Simulation summary

Crystal & Symmetry & System & Functional & Remark & Result \\
\hline
Ru2Al3 & I4/mmm & Re migration by the vacancy mechanism, on Ru's site, paired with a vacancy of Ru & r2SCAN meta-GGA & not checked against measurements; activation energies built on it missed their lab check & in-plane migration barrier, (001) plane 3.13 eV; upper-bound activation energy for migration in three dimensions 6.62 eV; energy of the highest solute–vacancy exchange transition state above the lowest-energy solute–vacancy pair 3.13 eV \\
diffusion of the pair of substitutional B and a vacancy on Si sites in bulk C54 TiSi2 & - & - & DFT (PBEsol) & the same calculation in r2SCAN missed its lab check & migration barrier E_m 0.96 eV \\
Ti2N & P4_2/mnm, #136 & vacancy-mediated Hf diffusion, on the Ti sublattice, in a pair with one Ti vacancy & r2SCAN meta-GGA & not checked against measurements; activation energies built on it missed their lab check & migration barrier E_m (∥ [001]) 2.45 eV; upper-bound activation energy for migration in three dimensions 2.48 eV; energy of the highest solute–vacancy exchange transition state above the lowest-energy solute–vacancy pair 2.38 eV \\
Ni2Al3 & P-3m1 & Ge migration by the vacancy mechanism, starting from Ge on Ni's site and a vacancy of Ni, whose lowest pair has Ge moved to Al's site & RPBE on r2SCAN geometries & not checked against measurements; an upper bound; activation energies built on it missed their lab check & in-plane migration barrier, (001) plane 2.57 eV; upper-bound activation energy for migration in three dimensions 2.81 eV; energy of the highest solute–vacancy exchange transition state above the lowest-energy solute–vacancy pair 1.74 eV \\
IrAl & Pm-3m, #221 & vacancy-mediated Co diffusion, on the Al sublattice, in a pair with one Al vacancy & PBEsol on r2SCAN geometries & not checked against measurements; activation energies built on it missed their lab check & E_m (3D) 2.87 eV; energy of the highest solute–vacancy exchange transition state above the lowest-energy solute–vacancy pair 2.87 eV \\
zincblende ZnS & - & diffusion of the Ti_Zn-Vac_Zn complex, path: the lowest for long-range travel, charge 0 & DFT (PBEsol) & not checked against measurements & diffusion barrier 1.23 eV \\
TiB2 & P6/mmm & In migration by the interstitial mechanism & optB86b-vdW on r2SCAN geometries & not checked against measurements & in-plane migration barrier, (001) plane 3.43 eV; upper-bound activation energy for migration in three dimensions 3.74 eV; energy of the true interstitial relative to the lowest-energy configuration, in which it occupies a host site 3.14 eV; migration barrier for purely interstitial diffusion, without occupying a host lattice site 0.28 eV \\
Mo2C & Pbcn, #60 & Rh interstitial migration, lattice constants a < c < b & r2SCAN meta-GGA & not checked against measurements & migration barrier E_m (∥ [001]) 1.01 eV; E_m (3D) 1.46 eV; highest saddle-point energy along the Rh diffusion path relative to bulk Rh 5.86 eV \\
Zr & P6_3/mmc, #194 & vacancy-mediated Sc diffusion, on the Zr sublattice, in a pair with one Zr vacancy & optB86b-vdW on r2SCAN geometries & not checked against measurements & in-plane migration barrier, (001) plane 0.62 eV; upper-bound activation energy for migration in three dimensions 0.64 eV; energy of the highest solute–vacancy exchange transition state above the lowest-energy solute–vacancy pair 0.62 eV; vacancy–solute binding energy, positive for attraction -0.01 eV \\
rhombohedral LaAlO3 & - & Br interstitial migration, path: the lowest for long-range travel, charge -1 & HSE06 hybrid DFT & an unconfirmed saddle; not checked against measurements & diffusion barrier 1.43 eV \\
ZrSi2 & Cmcm, #63 & Co interstitial migration, axis convention c < a < b & optB86b-vdW on r2SCAN geometries & not checked against measurements & migration barrier E_m (∥ [001]) 3.60 eV; upper bound on the migration barrier within the (010) plane 3.64 eV; upper-bound activation energy for migration in three dimensions 4.68 eV; highest saddle-point energy along the Co diffusion path relative to bulk Co 2.31 eV \\
theta-Al2O3 & - & Pd interstitial migration, path: the lowest for long-range travel along one line, charge 0 & DFT (PBEsol) & not checked against measurements & diffusion barrier 0.32 eV; migration volume ΔV_m = ∂E_m/∂P -1.3 Å³; dE_m/dε for in-plane biaxial strain, (001) plane (ε > 0 in tension) 9 meV/%; slope of the hopping barrier versus tensile strain for uniaxial loading along [100] -8 meV/% \\
ZrN & Fm-3m, #225 & vacancy-mediated In diffusion, on the N sublattice, in a pair with one N vacancy & optB86b-vdW on r2SCAN geometries & not checked against measurements; activation energies built on it missed their lab check & E_m (3D) 3.19 eV; energy of the highest solute–vacancy exchange transition state above the lowest-energy solute–vacancy pair 2.30 eV \\
IrO2 & P4_2/mnm, #136 & vacancy-mediated Hf diffusion, on the Ir sublattice, in a pair with one Ir vacancy & optB86b-vdW on r2SCAN geometries & not checked against measurements; a structure wasn't relaxed in its final electronic state; activation energies built on it missed their lab check & migration barrier E_m (∥ [001]) 4.63 eV; upper-bound activation energy for migration in three dimensions 4.64 eV; energy of the highest solute–vacancy exchange transition state above the lowest-energy solute–vacancy pair 2.81 eV \\
diffusion of the interstitial O in bulk NiAl & - & - & rev-vdW-DF2 & the same calculation in r2SCAN missed its lab check & migration barrier E_m 0.12 eV \\
ScAl & Pm-3m, #221 & vacancy-mediated Sn diffusion, starting from an Sn_Sc–V_Sc pair, whose minimum-energy arrangement puts Sn on the Al sublattice & RPBE on r2SCAN geometries & not checked against measurements; the whole cell distorts, so it may depend on the cell's size; an upper bound; activation energies built on it missed their lab check & E_m (3D) 1.33 eV; energy of the highest solute–vacancy exchange transition state above the lowest-energy solute–vacancy pair 1.21 eV \\
NbN & P-6m2, #187 & Fe interstitial migration & PBEsol on r2SCAN geometries & not checked against measurements & E_m (3D) 3.06 eV; highest saddle-point energy along the Fe diffusion path relative to bulk Fe 9.30 eV \\
OsAl & Pm-3m, #221 & vacancy-mediated Ga diffusion, on the Os sublattice, in a pair with one Os vacancy & optB86b-vdW on r2SCAN geometries & not checked against measurements; an upper bound; activation energies built on it missed their lab check & E_m (3D) 2.98 eV; energy of the highest solute–vacancy exchange transition state above the lowest-energy solute–vacancy pair 2.24 eV \\
W2C & P-31m, #162 & vacancy-mediated La diffusion, on the W sublattice, in a pair with one W vacancy & PBEsol on r2SCAN geometries & not checked against measurements; activation energies built on it missed their lab check & in-plane migration barrier, (001) plane 4.50 eV; upper-bound activation energy for migration in three dimensions 4.81 eV; energy of the highest solute–vacancy exchange transition state above the lowest-energy solute–vacancy pair 4.16 eV \\
Pd2Si & P-62m & Ca migration by the vacancy mechanism, on Pd's site, paired with a vacancy of Pd & PBEsol on r2SCAN geometries & not checked against measurements; activation energies built on it missed their lab check & in-plane migration barrier, (001) plane 1.22 eV; upper-bound activation energy for migration in three dimensions 2.16 eV; energy of the highest solute–vacancy exchange transition state above the lowest-energy solute–vacancy pair 0.50 eV \\
diffusion of the interstitial H in bulk Al3Sc & - & - & r2SCAN+rVV10 & the same calculation in r2SCAN missed its lab check & migration barrier E_m 0.16 eV \\
diffusion of the interstitial O along the coincidence interface of NiAl(110) with N-terminated wurtzite AlN(000-1) & - & 8:11 lattice match, 12.4° rotation, strains of 3.7% and -2.7% in AlN & DFT (PBEsol) & the same calculation in r2SCAN missed its lab check; an idealized interface; some host atoms leave their sites in the lowest form & [001] migration barrier 2.04 eV; [1-10] migration barrier 1.30 eV; lowest-direction migration energy relative to bulk 1.14 eV; migration barrier in the easiest direction minus the bulk's, plus the segregation energy -1.61 eV \\
RuAl & Pm-3m & Sb migration by the vacancy mechanism, on Al's site, paired with a vacancy of Al & RPBE on r2SCAN geometries & not checked against measurements; a structure wasn't relaxed in its final electronic state; activation energies built on it missed their lab check & E_m (3D) 3.04 eV; energy of the highest solute–vacancy exchange transition state above the lowest-energy solute–vacancy pair 3.04 eV \\
CuAl2 & I4/mcm & K migration by the vacancy mechanism, on Al's site, paired with a vacancy of Al & r2SCAN meta-GGA & not checked against measurements; activation energies built on it missed their lab check & migration barrier E_m (∥ [001]) 1.89 eV; upper-bound activation energy for migration in three dimensions 1.95 eV; energy of the highest solute–vacancy exchange transition state above the lowest-energy solute–vacancy pair 1.71 eV \\